Computed values

2H-WSe₂, copper at an interstitial site (Cuᵢ) by DD-RSH-CAM (remark: this charge state isn't settled) -> closest copper–selenium distance, charge state -1 2.52 angstrom